low-density a-InGaZnO4 (ρ = 4.75 g/cm³), O atom (bonded to 2 In and 1 Ga at 1.85 to 2.30 Å), defect-free, quenched sample 3; HSE06 on r2SCAN geometries (remark: such values missed their lab check; a learned potential made the glass); ¹⁷O quadrupole coupling constant (C_Q) 5.05 MHz